According to SevenNet-0 (machine-learned potential), HfZrTiN3 (I4mm) has a lowest optical phonon at the zone centre (negative if imaginary) of 102.1 cm⁻¹. According to PBEsol, cubic AgZn (Fd3̄m) has a lowest optical phonon at the zone centre (negative if imaginary) of 116.3 cm⁻¹. According to PBEsol, tetragonal Al₅Pt (P4/mmm) has a lowest optical phonon at the zone centre (negative if imaginary) of 62.18 cm⁻¹. According to PBEsol, rutile PtO2 (P42/mnm) has a lowest optical phonon at the zone centre (negative if imaginary) of -209.9 cm⁻¹.